Simulation summary

Formula & Symmetry & System & Functional & Remark & Result \\
\hline
β-Si$_3$N$_4$(0001) with NH$_2$ and NH coverages of 6.0 and 6.0 nm⁻² & - & band of the antisymmetric Si-N stretch of N bonded to Hf and two Si (one mode per cell) at the reacting site before the step N-HfCl3* + NH3 → N-HfCl2(NH2)* + HCl (earlier: HfCl4 binds at N-H and loses Cl as HCl), cell covering 1.5 square nanometres & GGA-PBEsol & such values missed their lab check in r2SCAN+rVV10 & harm. freq. 1032 cm-1 \\
amorphous SiO$_2$ with a surface OH density of 4.1 nm⁻² & - & band of the bend of OH bonded to Si (the highest in wavenumber of 4 such; one mode per cell), cell covering 1.5 square nanometres & GGA-PBEsol & such values missed their lab check in r2SCAN+rVV10; one small patch, and a learned potential made the glass & harm. freq. 1176 cm-1 \\
monoclinic HfO$_2$ & P2$_1$/c, No. 14 & H interstitial neighboring a N interstitial (H$_\text{i}$–N$_\text{i}$), charge 0, C1 symmetry, local vibrational mode: the 3rd highest of 4, a bend or wag of H across its bond to N & r²SCAN & - & harm. freq. 991 cm-1; harmonic wavenumber after ¹⁴N → ¹⁵N isotopic substitution at the defect N atom 989 cm-1 \\
Si & - & C interstitial neighboring a H interstitial (C$_\text{i}$–H$_\text{i}$), charge 0, C1 symmetry, local vibrational mode: the 6th highest of 7 & r²SCAN & - & harm. freq. 554 cm-1; vibrational frequency in the harmonic approximation with the defect's C labelled as ¹³C rather than ¹²C 551 cm-1 \\
hydroxylated bixbyite In2O3(111), with 3.4 bridging OH per nm² & - & gain peak (mostly the O-H stretch of weakly hydrogen-bonded OH bonded to three In; the higher in wavenumber of 2 such) in the infrared difference spectrum (after less before, reacting groups only, field normal to the surface, 20 cm-1 line width) of the step O-H* + HfCl4 → O-HfCl3* + HCl, 1.8 nm² cell & r²SCAN+rVV10 & such values missed their lab check in r2SCAN+rVV10; the product may have lower forms & harm. freq. 3647 cm-1 \\
Ge & - & substitutional In neighboring a H interstitial (In$_\text{Ge}$–H$_\text{i}$), at the measured lattice, charge 0, Cs symmetry, local vibrational mode: the 2nd highest of 3 & RPBE & the cell may be too small & harmonic vibrational frequency (64-site supercell, single k-point) 813 cm-1 \\
4H-SiC & - & Ti substituting for Si neighboring a H interstitial (Ti$_\text{Si}$–H$_\text{i}$), 4H polytype, charge -1, Cs symmetry, local vibrational mode: the 2nd highest of 3 & r²SCAN & - & harm. freq. 1307 cm-1; harmonic frequency with the defect's H replaced by D 980 cm-1 \\
InGaZnO$_4$ & P2/m, No. 10 & Al substituting for Zn (AlZn), Ga and Zn ordered in rows, charge +1, Cs symmetry, local vibrational mode: the 2nd highest of 2 & RPBE at r²SCAN's lattice & its lab check passed, but had no case like this; may lie within the host's longitudinal optical band & harm. freq. 715 cm-1 \\
MgO & - & B substituting for Mg neighboring a H interstitial (B$_\text{Mg}$–H$_\text{i}$), charge +2, Cs symmetry, local vibrational mode: the 2nd highest of 7, mainly a stretch of O-B & RPBE at r²SCAN's lattice & its lab check passed, but had no case like this & harm. freq. 1174 cm-1 \\
gaseous BO2⁻ & - & singlet, anion of: boron dioxide & ωB97X-D3(BJ) & - & harmonic vibrational wavenumber (mode 1 of 4, in increasing order) 610 cm-1; harmonic vibrational wavenumber (mode 2 of 4, in increasing order) 610 cm-1; harmonic vibrational wavenumber (mode 3 of 4, in increasing order) 1106 cm-1; harmonic vibrational wavenumber (mode 4 of 4, in increasing order) 1978 cm-1 \\
gaseous PO2F⁻ & - & doublet, anion of: fluorodioxophosphorus & ωB97X-D3(BJ) & - & harmonic vibrational wavenumber (mode 1 of 6, in increasing order) 372 cm-1; harmonic vibrational wavenumber (mode 2 of 6, in increasing order) 394 cm-1; harmonic vibrational wavenumber (mode 3 of 6, in increasing order) 501 cm-1; harmonic vibrational wavenumber (mode 4 of 6, in increasing order) 696 cm-1; harmonic vibrational wavenumber (mode 5 of 6, in increasing order) 1072 cm-1; harmonic vibrational wavenumber (mode 6 of 6, in increasing order) 1260 cm-1 \\
HfZrO4 & Pc & C on O's site next to Si on Hf's site, polar orthorhombic phase, Hf and Zr in alternate (001) planes, charge +4, at a 4-fold site of O, C1 symmetry, local vibrational mode: the 2nd highest of 5, mainly a stretch of O-C & r²SCAN & its lab check passed, but had no case like this & harm. freq. 1397 cm-1; vibrational frequency in the harmonic approximation with the defect's C labelled as ¹³C rather than ¹²C 1360 cm-1; harmonic vibrational frequency with ¹⁸O substituted for ¹⁶O at an O site 1.28 Å from the defect C atom 1373 cm-1 \\
gaseous InOCl⁻ & - & doublet, anion of: chlorooxoindium & ωB97X-D3(BJ) & - & harmonic vibrational wavenumber (mode 1 of 3, in increasing order) 97 cm-1; harmonic vibrational wavenumber (mode 2 of 3, in increasing order) 238 cm-1; harmonic vibrational wavenumber (mode 3 of 3, in increasing order) 507 cm-1 \\
sinoite (Si$_2$N$_2$O) & - & O vacancy neighboring a H interstitial (V$_\text{O}$–H$_\text{i}$), charge -1, C1 symmetry, local vibrational mode: the 2nd highest of 2, in a phonon gap & RPBE at r²SCAN's lattice & its lab check passed, but had no case like this & harm. freq. 808 cm-1 \\
α-Al2O3 & R-3c & C on Al's site next to Ge on Al's site, charge +2, C3 symmetry, local vibrational mode: the 2nd highest of 2, mostly of atoms other than the defect's C & RPBE at r²SCAN's lattice & its lab check passed, but had no case like this & harm. freq. 1024 cm-1 \\
wurtzite AlN & P63mc & interstitial H next to interstitial H, charge 0, C3v symmetry, local vibrational mode: the highest of 3, mainly a stretch of H-H & r²SCAN & - & harm. freq. 4287 cm-1; harmonic wavenumber with deuterium substituted for both of the defect's hydrogen atoms 3033 cm-1 \\